{"compound": "Y2Ru2Si2B", "space_group": "C2/m", "method": "r2SCAN", "energy of formation [eV/atom]": -0.9}
{"compound": "V3AsO9", "space_group": "Cc, #9", "method": "r2SCAN", "mean Bader charge (V) [e]": 2.29, "mean Bader charge (As) [e]": 1.94, "mean Bader charge (O) [e]": -0.98}
{"compound": "Ti-Fe-Ir compound Ti5FeIr4", "space_group": "P4/mmm, #123", "method": "r2SCAN", "states at Fermi level with spin-orbit coupling [per eV per atom]": 0.76, "cohesive energy with spin-orbit coupling [eV/atom]": 6.14}
{"compound": "lithium actinium iridium oxide (LiAc2IrO6)", "space_group": "R-3, #148", "method": "r²SCAN shifted to the HSE06 gap", "refractive index at long wavelengths": 3.18, "electronic permittivity": 10.1, "refractive index at 589 nm": 0.11, "birefringence at long wavelengths": 0.424, "birefringence at 589 nm": 0.106, "onset of direct absorption at 1 per μm [eV]": 1.35}
{"compound": "CaBa2Po3", "space_group": "P-3m1, #164", "method": "r²SCAN shifted to the HSE06 gap+SOC", "calculated onset above band gap [eV]": 0.59, "onset of direct absorption at 10 per μm [eV]": 2.13, "direct absorption at 589 nm [per μm]": 9.7, "efficiency of an ideal solar cell 0.5 μm thick by direct absorption [%]": 15.9}
{"compound": "Zr-Pt-Zn compound ZrPt2Zn2", "space_group": "I4/mmm, #139", "method": "r2SCAN", "field gradient Vzz (Zr) [×10²¹ V/m²]": 12.0, "field gradient's asymmetry (Zr)": 0.00, "quadrupole coupling size (Zr) [MHz]": 51.0, "highest NQR line (Zr) [MHz]": 15.3, "field gradient Vzz (Zn) [×10²¹ V/m²]": -3.34, "field gradient's asymmetry (Zn)": 0.00}
{"compound": "Co2SbTe", "space_group": "P-6m2, #187", "method": "r2SCAN", "energy of formation [eV/atom]": 0.0}
{"compound": "C10H12I8N2Te", "space_group": "C2/c", "method": "HSE06", "calculated least direct gap [eV]": 1.53, "calculated band gap with spin-orbit coupling [eV]": 1.33, "calculated least direct gap with spin-orbit coupling [eV]": 1.36}
{"compound": "C10H12N6O4S2", "space_group": "P-1, #2", "method": "r²SCAN+rVV10", "nearest neighbours (H–N) [Å]": 1.01, "nearest neighbours (C–H) [Å]": 1.08, "nearest neighbours (C–O) [Å]": 1.23, "nearest neighbours (C–N) [Å]": 1.30, "nearest neighbours (C–C) [Å]": 1.39, "nearest neighbours (O–S) [Å]": 1.43}
{"compound": "Ca-Au-Bi compound CaAu2Bi", "space_group": "Fm-3m, #225", "method": "r2SCAN", "wavelength (dip in reflectance) [nm]": 510, "reflectance (dip in reflectance) [%]": 55}
{"compound": "Ba-Ca-Mg compound Ba2CaMg", "space_group": "P4mm, #99", "method": "r2SCAN", "interband ε2 (0.5 eV)": 57, "interband ε2 (0.75 eV)": 41, "interband ε2 (1 eV)": 25, "interband ε2 (1.25 eV)": 20, "interband ε2 (1.5 eV)": 16, "interband ε2 (2 eV)": 7.9}
{"compound": "V-Co-Ru compound V4CoRu5", "space_group": "P4/mmm, #123", "system": "99Ru Mössbauer spectroscopy", "method": "r2SCAN", "mean isomer shift against Ru metal [mm/s]": 0.03}
{"compound": "calcium gold antimonide (Ca3Au8Sb3)", "space_group": "C2/m, #12", "method": "r2SCAN", "states at Fermi level with spin-orbit coupling [per eV per atom]": 0.29}
{"compound": "Hf-Mo-Cu compound Hf2MoCu", "space_group": "P4/mmm, #123", "method": "r2SCAN", "elastic constant (C11) [GPa]": 228, "elastic constant (C12) [GPa]": 126, "elastic constant (C13) [GPa]": 97.2, "elastic constant (C33) [GPa]": 193, "elastic constant (C44) [GPa]": 55.3, "elastic constant (C66) [GPa]": 46.1}
{"compound": "Rb2AuHF6", "space_group": "I4/mmm, #139", "method": "HSE06", "calculated least direct gap [eV]": 4.07, "calculated band gap with spin-orbit coupling [eV]": 4.07, "calculated least direct gap with spin-orbit coupling [eV]": 4.07}
{"compound": "actinium protactinium platinum germanide (AcPaPt2Ge2)", "space_group": "P-3m1, #164", "method": "r2SCAN", "states at the Fermi level per eV per atom of its element (Ge 4p)": 0.047}
{"compound": "CaPd7Sb2", "space_group": "I4/mmm", "method": "r2SCAN", "elastic constant (C11) [GPa]": 137, "elastic constant (C12) [GPa]": 110, "elastic constant (C13) [GPa]": 112, "elastic constant (C33) [GPa]": 153, "elastic constant (C44) [GPa]": 52.7, "elastic constant (C66) [GPa]": 43.0}
{"compound": "KV2O7Se", "space_group": "Pnma, #62", "method": "r²SCAN+U", "mean Bader basin volume (K) [Å³]": 20.7, "mean Bader basin volume (V) [Å³]": 7.5, "mean Bader basin volume (Se) [Å³]": 15.7, "mean Bader basin volume (O) [Å³]": 16.6}
{"compound": "C15H24CrN3", "space_group": "R3", "method": "r²SCAN+rVV10", "electron mass (in the ab plane) [m_e]": 35, "electron mass (along c) [m_e]": 12}
{"compound": "Ca-Au compound Ca3Au5", "space_group": "P-62m, #189", "method": "r2SCAN", "resistivity times mean free path along worst axis [×10⁻¹⁶ Ω m²]": 20.6}
{"compound": "MgNi4Zn", "space_group": "F-43m", "method": "r2SCAN", "permittivity at 633 nm (ε1)": -10, "permittivity at 633 nm (ε2)": 19}
{"compound": "bismuth cobalt oxide (Bi4Co6O19)", "space_group": "R3, #146", "method": "r²SCAN+U", "nearest neighbours (Co–O) [Å]": 1.80, "nearest neighbours (Bi–O) [Å]": 2.37}
{"compound": "Ni-Ir-Sn compound Ni4IrSn", "space_group": "C2/m, #12", "method": "r2SCAN", "electrons per atom (filled shells, Sn 5p)": 3.0, "band centre from the Fermi level (filled shells, Sn 5p) [eV]": -4.86}
{"compound": "Ta-Mn-Ir-Pt compound TaMnIrPt", "space_group": "Pmmm, #47", "method": "r2SCAN", "interband ε2 (0.5 eV)": 32, "interband ε2 (0.75 eV)": 23, "interband ε2 (1 eV)": 20, "interband ε2 (1.25 eV)": 21, "interband ε2 (1.5 eV)": 23, "interband ε2 (2 eV)": 25}